When nitrogen on the oxygen site near the interface of a-HfO$_2$ on a-InGaZn$_4$O$_7$ (a-InGaZn$_4$O$_7$ side, 1.9 Å from interface 2, local coordination 1 Ga + 1 In + 2 Zn) is calculated with HSE (remark: one site in one model; a metastable level; the glass itself may hold the carrier; a nearby site is lower; a lower state of another sort isn't counted; includes a wider rearrangement of the stack; not converged with the cell's size; this method missed its lab check; includes rebonding), the unrelaxed trap level (+3 → +4, initial-state geometry) above the valence band top of amorphous InGaZn$_4$O$_7$ is 0.26 eV, the relaxation energy after the vertical transition from charge +3 to +4 is 1.58 eV and the offset ΔQ of the potential energy minima in the configuration coordinate diagram, +4/+3 is 6.7 amu^½ Å.